First-principles data

crystal; symmetry; system; functional; density of states N(E) averaged over approximately EF ± 0.4 eV [states/eV per atom]; electron spin polarization in an energy window around EF [%]; net magnetic moment of the simulation cell (spin only) [μ_B]; largest local magnetic moment (spin contribution) [μ_B]
MgV2O4; P3m1; Mn substituting for V (site 6 of 6), 1 in 12; r²SCAN+rVV10; 0.393; 99.71; 26; 4.085